Simulation summary

Ag1 Br1 H3 N1(010) surface [P2_1/m], thickness t = 11.8 Å / HSE06 / ionisation energy 6.0 eV
Sn3Se4 [C2/m], (110) surface, 11.5 Å film / MS-B86bl / ionisation energy 4.7 eV
beta-InSe [P63/mmc], sheet, 1 layer / r2SCAN+D3(BJ) / ionisation energy 6.2 eV
S3 Zr1 [P2_1/m], sheet, 1 monolayer / LDA / ionisation energy 6.1 eV
CsAc2F7 [Cmmm], (100) surface, 7.8 Å film / HSE06 / ionisation energy 8.7 eV
I6 Sn1 Sr2 [C2/m], sheet, 1 monolayer / HISS+SOC / ionisation energy 6.8 eV
Li1 Se4 Ti1 V1(010) surface [Cm], thickness t = 3.5 Å / HISS (remark: doubtful: this k-mesh is coarse for a metal) / ionisation energy 6.8 eV
Li1 O2 Rb1 Zn1(100) surface [C2/m], thickness t = 14.3 Å / HSE03 / ionisation energy 3.6 eV
SrBiO2Br [P21/m], (010) surface, 10.6 Å film / r2SCAN+rVV10 / ionisation energy 5.4 eV
Hg1 S2 Zr1(11-20) surface [R-3m], thickness t = 7.2 Å / BLYP / ionisation energy 4.3 eV
Ca1 Sn1 Zn1(001) surface [Pnma], thickness t = 4.0 Å / r2SCAN+SOC / ionisation energy 2.9 eV
Ba1 F6 Si1(110) surface [Fm-3m], thickness t = 6.0 Å / r2SCAN+D4 / ionisation energy 8.2 eV